θ-Al2O3 (C2/m), Ga on Al's site next to Mg on Al's site, charge +1, spin 1, on the Al site with 4 O at a mean 1.77 Å and the Al site with 6 O at a mean 1.93 Å, about C1 symmetry, nucleus: O with 2 Al at 1.83 to 1.97 Å and 1 Mg at 2.10 Å, 3.18 Å from the atom with the most spin by r2SCAN on HSE06 geometries → quadrupolar coupling constant χ of oxygen-17 -9.83 MHz, atomic spin population (Voronoi partitioning) 0.613 electrons
m-hafnium(IV) oxide, Ta(Hf)-Y(Hf) associate, charge +1, spin 1/2, about C1 symmetry, nucleus: O with 2 Hf at 2.14 to 2.15 Å and 1 Y at 2.37 Å, with the most spin by r2SCAN on HSE06 geometries → quadrupolar coupling constant χ of oxygen-17 -11.4 MHz, atomic spin population (Voronoi partitioning) 0.648 electrons